Calculated properties

cation-anion co-doped bulk AlN in the graphite-like hexagonal phase (sheets held planar, Be replacing 8.33% of cations and O replacing 8.33% of anions), zero external stress, random alloy modelled by one Al44Be4N44O4 SQS by r²SCAN+rVV10 => V per cation 19.04 Å³, lattice parameter ratio c/a 1.268